First-principles data

Compound; Symmetry; Case; Theory; Remark; Result
hafnium(IV) oxide; Pca2_1; V_{O}–H_{i} pair, most favourable atomic arrangement for each defect charge; hybrid DFT (HSE06); not checked against measurements; "defect relaxation volume in charge state -1 at EF = E_VBM 1.0 Å^3; trace of the relaxation volume tensor for q = -1, EF at the CBM -0.4 Å^3; change in formation energy per unit tensile biaxial strain in the (001) plane for charge state -1 with the Fermi level at the valence band maximum -8 meV/%; strain coefficient of the formation energy for uniaxial stress along [100], tension positive, charge state q = -1, EF = VBM 20 meV/%"
4H-SiC; P63mc; interstitial W, in its lowest form at each charge; DFT (r2SCAN); not checked against measurements; "defect relaxation volume for q = 0 15.3 Å^3; strain derivative of the formation energy in charge state 0 under tensile biaxial strain in the (001) plane -575 meV/%; strain derivative of the defect formation energy under uniaxial tension along [100], charge state 0 -230 meV/%"